DFT results

According to HSE06, a Si vacancy with added 2 H near the interface of HfO2/SiO2 on Si0.75Ge0.25(001) strained to Si (3.1 Å into the Si0.75Ge0.25 from interface 1, the upper (001) face of Si0.75Ge0.25 against SiO2) (remark: one site in one model; the defect moves or rebonds away from this site; not checked against measurements) has a binding energy (positive if bound) relative to 2 separate atoms of interstitial H 6.6 Å into the Si0.75Ge0.25 (Fermi level at mid-gap of Si0.75Ge0.25) of 4.72 eV and a binding energy (positive if bound) relative to 2 separate atoms of interstitial H 6.6 Å into the Si0.75Ge0.25 (Fermi level at the CBM of Si0.75Ge0.25) of 3.25 eV.

According to r2SCAN with HSE06 band edges, a nickel dopant on an indium site in InAl3P4 in P-43m (alloy with an ordered atomic arrangement) (remark: this method missed its lab check on levels) has a zero-phonon transition energy for electron capture by the q = 0 defect of 1.39 eV, a d_FC (electron capture, initial charge state 0) of 0.21 eV, a mean energy of the phonons coupled to electron capture by a center of charge 0 of 39 meV, a lower limit of the Huang-Rhys parameter for electron capture at q = 0 of 5.6, a classical activation energy for non-radiative electron capture by a centre of charge 0 of 1.62 eV and an emission FWHM at 300 K for electron capture in charge state 0 of 0.27 eV.

According to r2SCAN molecular dynamics, one impact of a neutral 25 eV H atom on NH2/NH-terminated amorphous Si3N4 after structural rearrangement (perpendicular impact on a slab at 0 K, lateral offsets of 1.12 Å from N lying 4.2 Å below the uppermost host atom and 0.41 Å from Si lying 5.2 Å below it, depth negative above that atom) (remark: one trajectory, not a mean; a learned potential made the glass) has a kinetic energy of the target slab 0.1 fs into the simulation of 0.00 eV, a kinetic energy of the target slab 1 fs into the simulation of 0.00 eV, a kinetic energy of the target slab 2 fs into the simulation of 0.00 eV, a kinetic energy of the target slab 2.9 fs into the simulation of 0.00 eV, a kinetic energy of the target slab 3.8 fs into the simulation of 0.00 eV and a kinetic energy of the target slab 4.7 fs into the simulation of 0.00 eV.

According to RPBE//rev-vdW-DF2, the reaction Ru(CH2CHCHCH2)(PhEt)* → Ru(CH2CHCHCH)(PhEt)* + H* on Ru(0001) precovered with 7.5 CO per nm² (1.59 nm² cell, PhEt: ethylbenzene) has an apparent activation energy relative to the gas-phase reactant of 3.44 eV.